Computed values

## Ca2AsH [#123], Ge(As), 1 in 8
PBEsol results
remark: doubtful
M_tot per cell: 0.406 μ_B
maximum local spin moment: 0.102 μ_B